methylated amorphous SiO<sub>2</sub> with 2.8 Si-CH<sub>3</sub>/nm² and 1.4 OH/nm² (model of SiOCH), reaction C2H3O2* + N2H4 → AcOH + NHNH2* at a full inhibitor layer of acetic acid (bound by AcOH + OH* → C2H3O2* + H2O; 0.7 per nm²), 1.45 nm² supercell
functional: rev-vdW-DF2//r2SCAN+rVV10
remark: r2SCAN+rVV10 missed its lab check on layers' densities and losses; a higher saddle may lie on the way; one patch of a glass that a learned potential made; the slab may have a lower form
activation barrier (from the adsorbed state): 0.77 eV
transition-state energy (relative to the separated reactants): 0.23 eV

clean (100) surface of TiN, reaction Mn(EtCp)2 → C14H17Mn* + H* (by C-H scission, on the surface's metal atoms; Mn(EtCp)2 = bis(ethylcyclopentadienyl)manganese), 1.16 nm² supercell
functional: rev-vdW-DF2//r2SCAN+rVV10
remark: r2SCAN+rVV10 missed its lab check on barriers; crowded by its periodic images; the adsorbed molecule has a nearly broken bond
activation barrier (from the adsorbed state): -0.27 eV

Cu(100), with half a layer of Cl in fourfold hollows (c(2×2)), reaction Cl* + MoO2Cl2 → MoO2Cl3* (bound by one of its O in the place of that Cl), 1.01 nm² cell
functional: rev-vdW-DF2//r2SCAN+rVV10
remark: r2SCAN+rVV10 missed its lab check on barriers; a higher saddle may lie on the way; the saddle may be that of another motion
activation barrier (from the adsorbed state): 0.85 eV
transition-state energy (relative to the separated reactants): 0.51 eV

Mo(110), with half a layer of O in threefold hollows (2×1), reaction HfCp(NMe2)3 → C11H22HfN3* + H* (by C-H scission, on the surface's metal atoms; HfCp(NMe2)3 = (cyclopentadienyl)tris(dimethylamido)hafnium), 1.12 nm² cell
functional: RPBE//r2SCAN+rVV10
remark: r2SCAN+rVV10 missed its lab check on barriers; a lower path may exist; crowded by its periodic images; other bonds change too
activation barrier (from the adsorbed state): 0.49 eV

bare amorphous HfO2, reaction C4H9S* → C4H8 + S* + H* at a full inhibitor layer of butanethiol (bound by BuSH → C4H9S* + H*; 0.8 per nm²), 1.19 nm² cell
functional: HSE06-D3(BJ)//r2SCAN+rVV10
remark: r2SCAN+rVV10 missed its lab check on layers' densities and losses; one patch of a glass that a learned potential made
activation barrier: 2.66 eV
reaction energy (to the adsorbed products): 0.73 eV
reaction energy (to the separated products): 1.41 eV
desorption energy of the gaseous product: 0.68 eV

bare Ru(10-10), reaction [C5H14NSi]* + Hf(NMe2)4 → NMe2* + [C5H14NSi]Hf(NMe2)3* (Hf(NMe2)4 = tetrakis(dimethylamido)hafnium) at a full inhibitor layer of (dimethylamino)trimethylsilane (bound by SiMe3(NMe2) → SiC5H14N* + ½ H2; 2.2 per nm²), 0.92 nm² cell
functional: optB88-vdW//r2SCAN+rVV10
remark: not checked against measurements; a structure isn't fully relaxed; crowded by its periodic images; from a constrained structure, not a true saddle; its electronic state is in doubt; r2SCAN+rVV10's magnetism here may be an artefact
activation barrier (from the adsorbed state): 3.46 eV

amorphous Si3N4 with 4.3 NH2 and 4.3 NH per nm², reaction [C6H5O]* + MoCl5 → Cl* + [C6H5O]MoCl4 at a full inhibitor layer of phenol (bound by phenol → C6H5O* + H*; 1.7 per nm²), less one molecule per cell,, 1.16 nm² cell
functional: rev-vdW-DF2//r2SCAN+rVV10
remark: not checked against measurements; from a constrained structure, not a true saddle; its edge-sharing tetrahedra may be unusually reactive; its electronic state is in doubt; one patch of a glass that a learned potential made; the slab has a lower form
activation barrier (from the adsorbed state): 2.21 eV

NH<sub>2</sub>/OH/NH-terminated amorphous Si<sub>2</sub>N<sub>2</sub>O (1.7, 3.4 and 3.4 groups/nm², respectively), reaction N-H* + Hf(OtBu)4 → N-Hf(OtBu)3* + tBuOH (Hf(OtBu)4 = tetrakis(tert-butoxo)hafnium), 1.18 nm² supercell
functional: HSE06-D3(BJ)//r2SCAN+rVV10
remark: r2SCAN+rVV10 missed its lab check on barriers; a lower, reacted state exists; crowded by its periodic images; its edge-sharing tetrahedra may be unusually reactive; one patch of a glass that a learned potential made; the slab has a lower form
activation barrier (from the adsorbed state): 0.67 eV

OH-terminated disordered RuO<sub>2</sub> layer on Ru(0001) at 3.8 OH/nm², modelling native ruthenium oxide, reaction RuCp2 → C10H9Ru* + H* (by C-H scission; RuCp2 = bis(cyclopentadienyl)ruthenium), 1.57 nm² supercell
functional: RPBE//r2SCAN+rVV10
remark: r2SCAN+rVV10 missed its lab check on barriers; a higher saddle may lie on the way; a lower path may exist; its electronic state is in doubt; one patch of a glass that a learned potential made
activation barrier (from the adsorbed state): 3.01 eV
transition-state energy (relative to the separated reactants): 3.42 eV

(2×1)-reconstructed Si(100) with each dimer capped by one OH and one H (OH groups all on the same side of the row), reaction Si-H* + RuCp2 → Si-Ru(C5H5)* + CpH (with further changes of bonds; RuCp2 = bis(cyclopentadienyl)ruthenium), 1.18 nm² supercell
functional: HSE06-D3(BJ)//r2SCAN+rVV10
remark: r2SCAN+rVV10 missed its lab check on barriers
activation barrier (from the adsorbed state): 2.51 eV
transition-state energy (relative to the separated reactants): 1.63 eV

clean Ir(111) surface, reaction RuCp2 → C10H9Ru* + H* (by C-H scission; RuCp2 = bis(cyclopentadienyl)ruthenium), 1.02 nm² supercell
functional: rev-vdW-DF2//r2SCAN+rVV10
remark: r2SCAN+rVV10 missed its lab check on barriers; a higher saddle may lie on the way; crowded by its periodic images; the adsorbed molecule has a nearly broken bond
activation barrier (from the adsorbed state): 1.35 eV

clean W(110) surface, reaction C9H13O3Si* + H2 → SiPh(OMe)3 + H* at a full inhibitor layer of trimethoxy(phenyl)silane (bound by SiPh(OMe)3 → SiC9H13O3* + ½ H2; 1.3 per nm²), 1.48 nm² supercell
functional: optB88-vdW//r2SCAN+rVV10
remark: r2SCAN+rVV10 missed its lab check on layers' densities and losses; some of the layer's molecules broke further as it was packed
activation barrier (from the adsorbed state): 0.54 eV
transition-state energy (relative to the separated reactants): 0.42 eV
reaction energy (from the separated reactants to the adsorbed products): -1.24 eV
reaction energy (from the separated reactants to the separated products): 2.09 eV
desorption energy of the gaseous product: 3.34 eV

amorphous MoO<sub>3</sub> with an OH density of 4.1 nm⁻², as a model of native Mo oxide, reaction O-H* + Ru(cymene)(chd) → O-Ru(cymene)(chd·H)* (Ru(cymene)(chd) = (1,3-cyclohexadiene)(p-cymene)ruthenium), 1.46 nm² supercell
functional: rev-vdW-DF2//r2SCAN+rVV10
remark: r2SCAN+rVV10 missed its lab check on barriers; a lower path may exist; from a constrained structure, not a true saddle; one patch of a glass that a learned potential made
activation barrier (from the adsorbed state): 1.16 eV
transition-state energy (relative to the separated reactants): -0.44 eV